Ca2SnO4 (Pbam), (010) surface, ending in O over Ca, from the bulk band edges by r²SCAN → ionization potential (IP) 5.28 eV
IrSbS (Pca21), (010) surface, ending in S over Ir, from the bulk band edges by r²SCAN → ionization potential (IP) 5.87 eV